We ran DFT (r2SCAN) on PbCu2SiS4 [P3_221, trigonal] and found that its mean Bader charge (Pb) is 1.18 e, its mean Bader charge (Cu) is 0.53 e, its mean Bader charge (Si) is 2.65 e and its mean Bader charge (S) is -1.22 e.
We ran DFT (r2SCAN) on VNiPt [Pmmn] and found that its mean Bader charge (V) is 1.17 e, its mean Bader charge (Ni) is -0.39 e and its mean Bader charge (Pt) is -0.79 e.
We ran DFT (r2SCAN) on YCoGa6 [P4/mmm, tetragonal] and found that its mean Bader charge (Y) is 1.64 e, its mean Bader charge (Co) is -0.58 e and its mean Bader charge (Ga) is -0.18 e.
We ran DFT (r2SCAN) on SrScMg2In4 [R-3m, rhombohedral] and found that its mean Bader charge (Sr) is 1.38 e, its mean Bader charge (Sc) is 1.36 e, its mean Bader charge (Mg) is 1.44 e and its mean Bader charge (In) is -1.41 e.